reaction 1/2 Co2(CO)8(g) + 4 N2O(g) → Co(s) + 4 CO2(g) + 4 N2(g) by ωB97M(2) with measured sublimation enthalpies (remark: the same calculation in ωB97M-V missed its lab check) => reaction enthalpy at 298 K -10.95 eV
reaction Cu(dmap)2(g) + [Al(N(CH3)2)3]2(g) → Cu(s) + 2 Al(N(CH3)2)2(dmap)(g) + 2 CH3NCH2(g) + H2(g), dmap: 1-dimethylamino-2-propoxide by ωB97M(2) with measured sublimation enthalpies (remark: the same calculation in ωB97M-V missed its lab check) => reaction enthalpy at 298 K 0.26 eV